Calculated properties

| Compound | Space group | Case | Functional | H...N separation to the closest acceptor toward which the N-H bond is directed [Å] | N···N separation in the N–H···N contact with the nearest acceptor that the bond faces [Å] | θ(N-H...N) to the closest acceptor in front of the N-H bond [°] |
|---|---|---|---|---|---|---|
| wurtzite GaN | P63mc | Be on Ga's site next to interstitial H, charge 0, C3v symmetry, atom: the defect's H, with 1 N as neighbours | DFT-r2SCAN | 2.49 | 3.31 | 137 |
| wurtzite AlN | P63mc, #186 | scandium incorporated on the aluminum sublattice paired with an interstitial hydrogen atom, charge +1, Cs symmetry, atom: the defect's H, with 1 N as neighbours | DFT-r2SCAN | 2.14 | 2.86 | 125 |